First-principles data

Q: What does HSE06 hybrid DFT give for a neutral B-on-Mn antisite in Mg2MnIr5B2 [P4/mbm] (40-atom cell, from the pure elements) (remark: not the ground state; doubtful: it includes the strain energy of another functional's geometry)?
A: The E_form is 0.40 eV.

Task: estimate the EAM (force field) result for the (010) surface of Al2Cu [P21/m] (8.4 Å film).
Answer: surface energy σ 1.27 J/m^2